Bi$_{4}$Au$_{3}$Gd$_{3}$ [I$\bar{4}$3d], Si at the Bi position, on 1 of 16 sublattice sites; DFT (r2SCAN); total spin magnetic moment of the cell 85 Bohr magnetons; largest on-site spin moment 7.089 Bohr magnetons